| Compound | Symmetry | System | Method | Result | experiment |
|---|---|---|---|---|---|
| NbVF7 | Cmcm | - | r2SCAN+U | theoretical smallest valence-to-conduction band separation at the same k-point 1.00 eV | - |
| MgZn2S3O12 | I-4 | - | DFT-r2SCAN | total magnetic moment per atom 0.00 μ_B/atom | - |
| Ca2BaN2 | P-3m1 | - | r2SCANh | total magnetic moment per atom 0.00 μ_B/atom | - |
| In3DyS6 | I41/amd | nonmagnetic calculation | DFT-r2SCAN | atomic volume 24.7 Å3/atom | - |
| Eu2SiS4 | P21/m | - | r2SCAN+rVV10 | E_form -1.80 eV/atom | - |
| CuGe2N3 | Imm2 | - | DFT-r2SCAN | atomic volume 11.1 Å3/atom | - |
| Tl3Sr5 | I4/mcm | - | DFT-r2SCAN | rigidity modulus 6 GPa; E 16 GPa | - |
| Cr5Ba6SiO16 | Pmn21 | - | r2SCAN+U | theoretical density 5.74 g cm⁻³; energy above the lowest-energy combination of other phases 47 meV/atom | - |
| 1T-HfS2 | P-3m1 | - | DFT-HSE06 | theoretical band-gap energy 1.94 eV | band gap 1.96 eV |
| LaSb2 | Cmce | - | r2SCAN+rVV10 | total magnetic moment per atom 0.00 μ_B/atom | - |
| CdS2O7 | P21 | - | an optimally tuned hybrid with spin-orbit coupling | theoretical band-gap energy 8.60 eV | - |
| TlLi5S4 | P-4m2 | - | DFT-r2SCAN | theoretical band-gap energy 0.87 eV | - |
| GaMgLi2 | Fm-3m | - | DFT-PBE | theoretical density 2.67 g cm⁻³; energy above the lowest-energy combination of other phases 34 meV/atom; cohesive energy 2.04 eV/atom; D(EF) 0.31 per eV per atom | - |
| SnCoLi2 | F-43m | - | DFT-PBE | theoretical density 5.44 g cm⁻³; energy above the lowest-energy combination of other phases 125 meV/atom; cohesive energy 3.02 eV/atom; D(EF) 0.72 per eV per atom | - |
| NiYbSb half-Heusler | - | - | DFT-r2SCAN | Fermi-level spin polarization magnitude 0.0 % | - |
| GaHg2CsS4 | I-42m | - | r2SCAN+rVV10 | theoretical density 5.93 g cm⁻³; energy above the lowest-energy combination of other phases 127 meV/atom; cohesive energy 2.84 eV/atom | - |